Within r2SCAN, an Ru atom inserted into amorphous Sc₂O₃ (total charge 0, sample mean over the set of cells) (remark: a learned potential made the glass) is found to have a Bader charge of Ru at the transition state of migration of 0.28 e, a M_tot (migration transition state) of 0.0 Bohr magnetons, a d_min(Ru–X), X = any atom, migration saddle point of 2.00 Å and a saddle-point strain energy of the amorphous network during migration of 1.71 eV. A Ru atom (bonded to 4 C, and to 2 Ru and 2 Al of the surface) of intact adsorbed (benzene)(1,3-cyclohexadiene)ruthenium on bare RuAl (110) substrate (adsorbate coverage of 1.00 per nm²) was studied in r2SCAN on r2SCAN+rVV10 geometries (remark: partly dissociated, with a bond stretched by over 18%; at best metastable, as a reacted form is lower), where its net Bader charge of the ruthenium atom in the ground state equals -0.15 e, its Bader charge of Ru with the core hole (hole charge included) equals -0.44 e and its Bader electron gain ΔN of the adsorbate in response to core ionization (overestimates the transferred charge) equals 1.07. A Ru atom (bonded to 8 C, and to Cu of the surface) of intact adsorbed RuCpEt(CO)2 on bare Cu(111) slab (adsorbate coverage of 1.14 per nm²) was studied in r2SCAN on r2SCAN+rVV10 geometries, where its net Bader charge of the ruthenium atom in the ground state equals 0.65 e, its Bader charge of Ru with the core hole (hole charge included) equals 0.30 e and its Bader electron gain ΔN of the adsorbate in response to core ionization (overestimates the transferred charge) equals 1.00. Within r2SCAN on r2SCAN+rVV10 geometries, a surface Ru atom (bonded to 9 Ru, and to N and Hf of the adsorbate; 0.2 Å above the adsorbate-free surface's top heavy atom; one of 2 alike) beside intact adsorbed Hf(NEt2)4 on bare Ru(0001) (coverage 0.63 per nm²) is found to have a net Bader charge of the ruthenium atom in the ground state of -0.07 e and a Bader charge of Ru with the core hole (hole charge included) of -0.31 e. Within r2SCAN, an Ru atom inserted into amorphous TeO₂ (q = -1, average of the lowest-energy sites of the cells) (remark: a learned potential made the glass) is found to have a Bader charge of Ru of 1.14 e and a net magnetic moment (spin) of 1 Bohr magnetons. Within r2SCAN, cleavage through a sheet of Ru on Mo sites in the (001) plane of MoSi2 [I4/mmm] (C11b structure, 2.44 Ru per nm² or 1 per 4 primitive cells of the plane, neutral cell, cut between atomic planes 1.33 Å apart, with Si outermost on both sides, with Ru on the relaxed surface after cleaving) is found to have a Bader charge on Ru of -0.88 e, a minimum Ru-Si distance of 2.472 Å and a signed perpendicular distance Δz of Ru above the outermost atom of the host of -1.36 Å. Within r2SCAN, a Ru-for-Zr substitution in orthorhombic zirconium disilicide [Cmcm] is found to have a Bader charge on Ru of -0.90 e, a magnetic moment on the Ru atom of 0 Bohr magnetons, a relaxation volume ΔV_rel of -5.0 Å3 and a minimum Ru-Si distance of 2.39 Å.